Computed values

An F atom (in CF; bonded to C) of reacted CF2 (split into CHFO (with OH from the slab, on Zr) and F (on Zr)) on hydroxylated (-111) surface of monoclinic ZrO2 with 4.5 bridging OH groups per nm² (coverage 0.75 per nm²) was studied in r²SCAN on r²SCAN+rVV10 geometries (remark: other products may be lower), where its ground-state Bader charge of F equals -0.68 e.
An O atom (bonded to 3 In and 1 Zn; 4.00 Å from the defect) at two interstitial H from a split H2 (charge 0; as one H on metal and a hydroxyl; the metals nearest to either H are Zn at 1.7 Å, In at 2.1 Å, In at 2.6 Å, In at 2.8 Å and In at 2.9 Å) in a-In-Zn-O (cation ratio In:Zn = 2:1) was studied in LAK on r²SCAN geometries (remark: such values missed their lab check; a learned potential made the glass), where its C_Q(¹⁷O) equals 2.64 MHz.
The (N_O + V_Y) complex in cubic Y2O3 [Ia-3] (charge -1, spin 1/2, on the Y site with 6 O at a mean 2.28 Å, about C1 symmetry, nucleus: Y with 5 O at 2.25 to 2.30 Å and 1 N at 2.41 Å, 2.41 Å from the atom with the most spin) was studied in DD-PBE0 on HSE06 geometries (remark: this charge is never the stable one; the isotropic part lacks core polarization), where its ⁸⁹Y Fermi contact coupling a_iso equals 5.33 MHz and its ⁸⁹Y dipolar hyperfine coupling constant T (A∥ = A_iso + 2T) equals -0.73 MHz.
F on O's site next to interstitial H in HfSiO4 [I41/amd] (charge +1, spin 1/2, about C1 symmetry) was studied in PBEsol on HSE06 geometries (remark: this charge is never the stable one), where its net spin magnetization summed over all F sites equals 0.06 electrons, its net spin magnetization summed over all H sites equals 0.58 electrons, its net spin magnetization summed over all Hf sites equals 0.02 electrons, its net spin magnetization summed over all O sites equals 0.32 electrons and its net spin magnetization summed over all Si sites equals 0.02 electrons.
Within r²SCAN with a full core hole, an O atom (neighbours Zn at 1.99 Å (which has 4 O), Zn at 2.00 Å (4 O), Zn at 2.07 Å (4 O), In at 2.33 Å (6 O), In at 2.34 Å (6 O)) in a-In-Zn-O (cation ratio In:Zn = 1:5) (defect-free, quenched sample 5, 1 eV broadening, energy scale calibrated to ZnO's measured peak) (remark: not checked against measurements; a learned potential made the glass) is found to have a σ_peak (O K-edge absorption, 1st of 4 peaks) of 1.00 Mb, an O K-edge XAS intensity at the top of peak 2 of 4 (as a cross section) of 0.92 Mb, an O K-edge absorption cross section at the 3rd of 4 peaks of 1.12 Mb and an O K-edge absorption cross section at the 4th of 4 peaks of 0.32 Mb.
Within r²SCAN + T-matrix and Boltzmann transport, a P_Be center in alpha-BeO (charge +1, no free-carrier scattering, 1e20 defects/cm³, averaged over directions) (remark: this method missed its lab check on dopants that give free carriers; the defect's scattering is probably a little low) is found to have a lattice thermal conductivity (LTC) at T = 200 K of 129 W/m·K, a lattice thermal conductivity (LTC) at T = 400 K of 101 W/m·K and a lattice thermal conductivity (LTC) at T = 600 K of 77.9 W/m·K.
Within DFT-PBEsol, an isolated Sb adatom on Pd(100) (remark: the same calculation in r2SCAN+rVV10 missed its lab check on barriers) is found to have a surface migration energy by the hopping mechanism, easiest direction of 1.237 eV and an E_a for exchange with a surface atom of 1.022 eV.
An O atom (bonded to 2 Ga and 1 Zn; 3.02 Å from the defect) at an O vacancy holding one H (charge +1; as H on metal; the missing O was bonded to 1 In and 2 Ga; nearest metals Ga at 2.1 Å, In at 2.5 Å, Ga at 2.6 Å, Ga at 3.2 Å and Ga at 3.4 Å) in amorphous phase of In-Ga-Zn-O with 1:4:1 cation stoichiometry was studied in DFT-r2SCAN (remark: not checked against measurements; a learned potential made the glass; without the cell's charged background, about 0.2 eV higher per unit of positive charge; with the core hole its sign may differ), where its O 1s BE shift (initial state only) vs. mean O BE of the defect-free film equals 0.51 eV and its O 1s binding energy shift without final-state effects, relative to the same atom in the absence of the defect equals 0.18 eV.
Within rev-vdW-DF2//r²SCAN+rVV10, the etch step *OH + *OH → *O + H2O(g) (H2O forming from OH and a neighbouring OH; once the site has reacted with 2 HCl) on uncovered (110) surface of TiO2 in the rutile structure (1.15 nm² cell) (remark: not checked against measurements; a better way to the gas may need less; sensitive to the slab's thickness; the initial surface may have a lower form) is found to have a highest overall barrier between any state and a later state, with the desorption step counted of 1.90 eV.
Within HSE06 on r²SCAN geometries, an In atom (bonded to 5 O; to 6 O without the defect; 2.75 Å from the defect) at an O vacancy holding two H (charge 0; as two H on metals; the missing O was bonded to 2 In and 2 Zn; nearest metals In at 2.1 Å, Zn at 2.2 Å, Zn at 2.4 Å, In at 2.8 Å and Zn at 3.0 Å) in a-In-Zn-O (cation ratio In:Zn = 1:2) (remark: such values missed their lab check, which had only other elements; a learned potential made the glass; includes a lasting rearrangement of the glass) is found to have a C_Q(¹¹⁵In) of 195 MHz.
Within finite-field PBEsol, those unreacted Si-H bonds that were held in place (7 per cell) around the step Br* + H* → HBr(g) (at two bonded surface atoms (Ge-Br and Ge-H)) on otherwise H-covered Si(110) (1.3 nm² cell) (remark: not checked against measurements; each bond is taken as a local mode) is found to have a total infrared stretching intensity before the reaction step, polarised perpendicular to the surface of 40 km/mol.
A gain peak (mostly the O-H stretch of hydrogen-bonded OH bonded to Si; the higher in wavenumber of 2 such) in the infrared difference spectrum (after less before, reacting groups only, field normal to the surface, 20 cm-1 line width) of the step O-H* + Hf(NMe2)4 → O-Hf(NMe2)3* + HNMe2 on OH-terminated 4H-SiC(0001) (one OH per surface Si atom) (1.0 nm² cell) was studied in r²SCAN+rVV10 (remark: not checked against measurements; an idealized termination; the product may have lower forms), where its IR intensity gain per cell, expressed as a single line of equal peak height equals 170 km/mol.